Crystal & Space group & Case & Theory & Remark & Result & measured \\
\hline
orthorhombic-I HfO2 & Pbca & +1.6% biaxial strain in the (100) plane & LAK & - & computed VBM–CBM gap 4.7 eV & HfO2 (phase not stated): band gap = 6.0 eV (gate dielectric) \\
Ti₃Se₅S & - & free-standing 2D crystal, +0.5% biaxial strain in its plane & GFN1-xTB (tight binding) & doubtful: the gap is so narrow that the bands may be crossed or inverted & computed minimum direct energy gap 0.088 eV & - \\
SnS₂ (tin disulfide) & Ibam & - & PBEsol0 & - & computed VBM–CBM gap 3.7 eV & SnS2 (hexagonal, P-3m1): band gap = 2.3 eV \\
LiLu₄AlSe₈ & F4̄3m & +2.4% biaxial strain in the (110) plane, other dimensions held & GGA-PBE & - & computed minimum direct energy gap 0.562 eV & - \\
Ca₂BeF₆ & Immm & - & SevenNet-0 (machine-learned potential) & - & lowest optical phonon frequency at Γ (imaginary shown as negative) -254.4 cm^-1 & - \\
NaGaSeTe & P6̄m2 & - & LDA & - & formation energy from the elements -0.2 eV atom⁻¹ & - \\
MgGe2ZrO5 & P3m1 & - & PBE0@PBE & - & computed minimum direct energy gap 3.330 eV & - \\
Al (aluminum) & - & - & rVV10 & - & density of states at the Fermi level 0.396 states/eV per atom; Fermi velocity averaged over the Fermi surface 15.16 10⁵ m/s; isotropic shear modulus μ (Hill approximation) 33.84 GPa; polycrystalline Young's modulus (Hill) 88.83 GPa; C11 115.4 GPa; C12 60.85 GPa & shear modulus = 25 GPa (fcc, 298 K), Young's modulus = 69 GPa (bulk), C11 = 108.2 GPa (fcc), C12 = 62 GPa (fcc, single crystal, 298 K) \\
Ta₂O₅ (tantalum pentoxide) & Pmm2 & +1% uniaxial strain along [001] & GGA-PBEsol & - & mh* (harmonic average over directions) 1.874 m₀; energy relative to the unstrained structure 1.178 meV per atom; tension-positive uniaxial stress 3.168 GPa & - \\
Al₃N₂P & Amm2 & - & r2SCAN+D3(BJ) & doubtful & mh* (harmonic average over directions) 0.485 m₀ & - \\
β-chromium phosphate & - & +3% biaxial strain in the (001) plane, other dimensions held & PBE0 & not the ground state & magnetic moment per atom 0.5 μB/atom & - \\
Ga3Al3As5Sb & P3m1 & - & PET-OMat-S (machine-learned potential) & - & formation energy from the elements -0.3 eV atom⁻¹ & - \\